{"formula": "body-centered cubic vanadium metal", "xc": "PET-OMAD-S (machine-learned potential)", "elastic constant C11 [GPa]": 214.2, "elastic constant C12 [GPa]": 136.2, "elastic constant C44 [GPa]": -5.29, "observed": "C11 230.42 GPa (cubic, single crystal, 150 K), C12 119 GPa (bcc), C44 43 GPa (bcc)"}
{"formula": "Zr2AgGa intermetallic", "sg": "Fm-3m, no. 225", "xc": "PET-MAD-S 1.6 (machine-learned potential)", "elastic constant C11 [GPa]": 96.46, "elastic constant C12 [GPa]": 128.7, "elastic constant C44 [GPa]": 41.81}
{"formula": "potassium indium fluoride K2InF5", "sg": "P4/mmm, no. 123", "xc": "PET-MAD-S 1.6 (machine-learned potential)", "remark": "doubtful: the cell is unstable against strain in DFT", "elastic constant C11 [GPa]": 38.68, "elastic constant C12 [GPa]": 4.51, "elastic constant C13 [GPa]": 7.91, "elastic constant C33 [GPa]": 128.4, "elastic constant C44 [GPa]": -5.09}
{"formula": "Mg2Pd3Ga intermetallic", "sg": "P-3m1, no. 164", "xc": "PET-OMAD-S (machine-learned potential)", "elastic constant C11 [GPa]": 179.0, "elastic constant C12 [GPa]": 96.52, "elastic constant C13 [GPa]": 69.03, "elastic constant C33 [GPa]": 201.5, "elastic constant C44 [GPa]": 18.57}
{"formula": "AgCu3In2 intermetallic", "sg": "P3m1, no. 156", "xc": "PET-OMat-S (machine-learned potential)", "elastic constant C11 [GPa]": 98.54, "elastic constant C12 [GPa]": 111.1, "elastic constant C13 [GPa]": 14.82, "elastic constant C33 [GPa]": 185.1, "elastic constant C44 [GPa]": 22.50}
{"formula": "Ga1 I1 O6 Si1", "sg": "P312, no. 149", "xc": "SevenNet-l3i5 (machine-learned potential)", "elastic constant C11 [GPa]": 10.08, "elastic constant C12 [GPa]": 442.0, "elastic constant C13 [GPa]": 120.4, "elastic constant C33 [GPa]": 285.0, "elastic constant C44 [GPa]": 63.69}
{"formula": "MgBeZn2O4", "sg": "P3m1", "xc": "SevenNet-0 (machine-learned potential)", "elastic constant C11 [GPa]": 90.27, "elastic constant C12 [GPa]": 184.5, "elastic constant C13 [GPa]": 94.71, "elastic constant C33 [GPa]": 255.9, "elastic constant C44 [GPa]": 39.06}
{"formula": "PbTiO3", "sg": "R3c", "xc": "DFT (PBEsol)", "remark": "doubtful: the cell is unstable against strain in DFT", "elastic constant C11 [GPa]": 258.9, "elastic constant C12 [GPa]": 97.21, "elastic constant C13 [GPa]": 59.42, "elastic constant C33 [GPa]": 199.2, "elastic constant C44 [GPa]": -45.42}